Calculated properties

With GGA-PBEsol, we obtain for a W-for-Ti substitution (14-fold site) in Ti3NbMn4 (Pmmm) (substituted fraction x = 1/12) a D(E) averaged from about 0.4 eV below to about 0.4 eV above EF of 0.903 states/eV per atom.
With DFT-LDA, we obtain for a Sb-for-Se substitution in MgPb2S2Se (I4/mmm) (substituted fraction x = 1/5) (remark: doubtful) a total spin moment per cell of 0.003 μ_B and a largest on-site spin moment of 0.001 μ_B.